DFT results

Task: estimate the r2SCAN result for Na2CuMgCl5 (Cmc21).
Answer: electron density of states mass 0.39 m_e, effective density of conduction states at 300 K 6.1e+18 per cm³, distance to the next conduction band 1.11 eV, hole mass 6.6 m_e, hole density of states mass 7.7 m_e and effective density of valence states at 300 K 5.4e+20 per cm³

Q: What does r2SCAN give for Li3Lu(BO3)2 (P2_1/c, monoclinic)?
A: The electron density of states mass is 0.62 m_e, the effective density of conduction states at 300 K is 1.2e+19 per cm³, the distance to the next conduction band is 0.99 eV, the hole mass is 2.8 m_e, the hole density of states mass is 5.0 m_e and the effective density of valence states at 300 K is 2.8e+20 per cm³.

Q: What does r2SCAN give for CsUOsO6 (Imma, orthorhombic)?
A: The electron density of states mass is 4.5 m_e, the effective density of conduction states at 300 K is 2.4e+20 per cm³, the distance to the next conduction band of its spin is 0.13 eV, the hole mass is 1.0 m_e, the hole density of states mass is 4.7 m_e and the effective density of valence states at 300 K is 2.5e+20 per cm³.

Q: What does r2SCAN give for K2IrH6 (Fm-3m, cubic)?
A: The electron density of states mass is 2.9 m_e, the effective density of conduction states at 300 K is 1.2e+20 per cm³, the distance to the next conduction band of its spin is 3.82 eV, the distance to the conduction bottom of the other spin is 3.54 eV, the hole density of states mass is 40 m_e and the effective density of valence states at 300 K is 6.4e+21 per cm³.

Task: estimate the r2SCAN result for YbReN3 (C2/c).
Answer: electron density of states mass 3.1 m_e, effective density of conduction states at 300 K 1.4e+20 per cm³, distance to the next conduction band 0.00 eV, hole mass 14 m_e, hole density of states mass 7.7 m_e and effective density of valence states at 300 K 5.3e+20 per cm³

Q: What does r²SCAN+U give for Li2CoSn3O8 (R-3m, rhombohedral)?
A: The electron density of states mass is 0.38 m_e, the effective density of conduction states at 300 K is 5.9e+18 per cm³, the distance to the next conduction band of its spin is 1.26 eV, the hole mass is 16 m_e, the hole density of states mass is 13 m_e and the effective density of valence states at 300 K is 1.2e+21 per cm³.

Q: What does r²SCAN+U give for CaCr2O(PO4)2 (Pnma, orthorhombic)?
A: The electron density of states mass is 5.7 m_e, the effective density of conduction states at 300 K is 3.4e+20 per cm³, the distance to the next conduction band of its spin is 0.00 eV, the distance to the conduction bottom of the other spin is 0.84 eV, the hole mass is 10 m_e and the hole density of states mass is 9.1 m_e.

Q: What does r2SCAN give for Rb3RuO5 (P3_121, trigonal)?
A: The electron density of states mass is 13 m_e, the effective density of conduction states at 300 K is 1.2e+21 per cm³, the distance to the next conduction band of its spin is 0.00 eV, the distance to the conduction bottom of the other spin is 0.00 eV, the hole density of states mass is 13 m_e and the effective density of valence states at 300 K is 1.2e+21 per cm³.